Within SCAN0, vanadium on the Mo site in MoRb2O2S2 (space group C2/c, No. 15) (1 of 4 replaced) is found to have a computed gap between filled and empty levels of 2.640 eV, a net spin moment of the cell of 1 μB and a largest spin moment on one atom of 0.344 μB.
Sn(As) (site 1 of 2) in ordered GaAs0.75Sb0.25 (space group Pmm2, No. 25) (1 of 12 replaced) was studied in PBEsol, where its computed gap between filled and empty levels equals 0.000 eV.
As(S) (site 3 of 5) in ordered Ge2Sb2S2.5Te2.5 (space group Cm, No. 8) (20% As-doped) was studied in HSE06, where its computed gap between filled and empty levels equals 0.000 eV.
Neutral V(Zr) (site 2 of 2) in zirconium(IV) oxide (space group C2/m, No. 12) (supercell of 36 atoms) was studied in HISS, where its computed gap between filled and empty levels equals 3.333 eV, its net spin moment of the cell equals 4 μB and its largest spin moment on one atom equals 0.879 μB.
ordered MoS1.5Se0.5 (space group R3m, No. 160) was studied in rVV10, where its computed gap between filled and empty levels equals 0.089 eV.
Sb substituting for Cu in delafossite YCuO2 (space group R-3m) (1 in 7) was studied in SOGGA11-X, where its computed gap between filled and empty levels equals 2.963 eV, its net spin moment of the cell equals 2 μB and its largest spin moment on one atom equals 0.930 μB.
Neutral S(Se) in ordered InGaS1.5Se1.5 (space group R3, No. 146) (supercell of 40 atoms) was studied in LDA, where its computed gap between filled and empty levels equals 0.000 eV.
In(Cd) in ordered Cd0.25Hg0.75Se (space group I-42m, No. 121) (1 of 4 replaced) was studied in HSE06, where its computed gap between filled and empty levels equals 0.000 eV.
A neutral Sb vacancy in Bi2Sb2Te3 (space group R-3m) (28-atom cell) was studied in HSE06, where its computed gap between filled and empty levels equals 0.000 eV.
Within LDA, Al(Hg) (site 3 of 3) in Hg3Cd3S5Te (space group P3m1, No. 156) (1 of 9 replaced) is found to have a computed gap between filled and empty levels of 0.000 eV.
Within evGW@r²SCAN, Au(Si) in silicon(IV) oxide (space group P6322, No. 182) (1 of 12 replaced) is found to have a computed gap between filled and empty levels of 4.167 eV.
Within HSE06+D3(BJ), Ir(Cu) in copper(I) dicyanamide (space group Cmcm, No. 63) (1 of 6 replaced) is found to have a computed gap between filled and empty levels of 1.052 eV, a net spin moment of the cell of 2 μB and a largest spin moment on one atom of 1.448 μB.